[HISS] tetragonal Al₄Ti₂Sc (space group I4/mmm, tetragonal): mean density of states in a window of roughly ±0.4 eV centred on E_F = 0.548 states/eV per atom
[DFT (PBEsol)] cubic Fe₂MnSi (space group Fm3̄m, cubic), substitutional In on the Fe site (In_Fe), 25% In substitution: average distance from the dopant site to its 8 nearest neighbors = 2.763 Å, relative change in volume per atom = 20.54 %
[DFT (PBEsol)] monoclinic Au₃Pd₂Ca₂ (100) (space group C2/m, monoclinic), film thickness 13.4 Å: mean density of states in a window of roughly ±0.2 eV centred on E_F = 0.372 states/eV per atom
[r2SCAN+rVV10] tetragonal Zr₁₂HfMg₃ (space group P4/mmm, tetragonal), neutral Hf self-interstitial (Hfᵢ), vs. pure elements, 32 atoms/cell (remark: doubtful: it includes the strain energy of another functional's geometry): E_f = 3.97 eV
[r2SCAN meta-GGA] Hf2S3 (space group R-3), neutral Hf vacancy (site 1 of 3), 30-atom cell: mean density of states in a window of roughly ±0.4 eV centred on E_F = 0.329 states/eV per atom
[PBEsol+D3(BJ)-ATM] Sb2S2Te (space group R3m), sheet, 1 layer: electron band mass = 0.13 m0
[SevenNet-0 (machine-learned potential)] orthorhombic Fe₄Ti₃P₄ (space group Immm, orthorhombic), substitutional Mn on the Ti site (Mn_Ti) (6-fold site), 1 out of 9: ΔE_sub = 1.77 eV
[r2SCAN meta-GGA] hexagonal ordered TaW₀.₅Mo₀.₅P₂ (space group P6̄m2, hexagonal), substitutional Nb on the Ta site (Nb_Ta), 1 out of 8: mean density of states in a window of roughly ±0.4 eV centred on E_F = 0.411 states/eV per atom
[r2SCAN+D3(BJ)] trigonal WVN₂ (space group P3m1, trigonal): mean density of states in a window of roughly ±0.4 eV centred on E_F = 0.415 states/eV per atom
[HSE06 hybrid DFT] tetragonal AgRaPoF (101) (space group P4/nmm, tetragonal), film thickness 8.4 Å: average nearest-neighbor distance = 2.743 Å, film thickness measured between the outermost atomic centers = 6.960 Å, minimum interatomic distance = 2.550 Å
[r2SCAN+SOC] tetragonal SnAg₃La₄ (100) (space group I4/mmm, tetragonal), film thickness 10.8 Å: work function φ = 2.96 eV
[DFT (PBEsol)] trigonal Mo₃Ti₃Ge₂Si (space group P31m, trigonal), neutral Mo vacancy (V_Mo), 27-atom supercell: mean density of states in a window of roughly ±0.4 eV centred on E_F = 0.736 states/eV per atom